Computed values

compound  symmetry  system  theory  remark  result  measured
LuBr2Cl  P1  -  r2SCAN+rVV10  doubtful  m_e* 1.45 m_e  -
Zn6HgS6Se  R3m  -  GGA-PBEsol  -  hole effective mass (harmonic mean over directions) 0.441 m_e; VRH shear modulus G 29.69 GPa; modulus of elasticity (Hill average) 78.42 GPa; C11 117.3 GPa; C12 50.88 GPa  -
Li2BaS2  P-3m1  -  GGA-PBEsol  -  cell volume per atom 22 A^3/atom  -
HfTi2SiC4  P3m1  -0.8% isotropic strain within the (0001) plane  GGA-PBEsol  -  cell volume per atom 13 A^3/atom  -
TaNb2Au6Pb3  Cmmm  lattice fixed to that of TaNb2Au6Ga3  PET-OMAD-S (machine-learned potential)  -  lowest optical phonon frequency at Γ (imaginary shown as negative) 65.32 cm⁻¹  -
TiTa2Nb3  P4/mmm  uniaxial strain ∥ [110]: -1.5%  CHGNet 0.3.0 (machine-learned potential)  -  energy relative to the unstrained structure 0.518 meV per atom; tension-positive uniaxial stress -0.551 GPa  -
In3B3AlAs7  R3m  -  MACE-MPA-0 (machine-learned potential)  -  C44 16.47 GPa; isotropic Poisson ratio (VRH) 0.357; empirically estimated Vickers hardness 3.135 GPa; v_L (polycrystal) 4.308 km/s; transverse acoustic velocity v_T in polycrystalline form 2.034 km/s; Debye temperature from elastic constants 243.4 K  -
Ga2AlPSb2  Imm2  -  HSE  doubtful: it includes the strain energy of another functional's geometry  formation energy per atom -0.3 eV atom⁻¹  -
Al4N2AsSb  Pmm2  -  HISS  -  cell volume per atom 16 A^3/atom  -
MgY2SiO6  R-3  -  GGA-PBEsol  -  compression modulus 171 GPa  -
KNa2Au3P2  R-3m  -  r2SCAN+SOC  -  computed E_g 0.4 eV  -
BiF3  Cmcm  -  DFT-LDA  doubtful: it includes the strain energy of another functional's geometry  formation energy per atom -2.7 eV atom⁻¹  BiF3 (phase not stated): formation enthalpy -900 kJ/mol (298 K)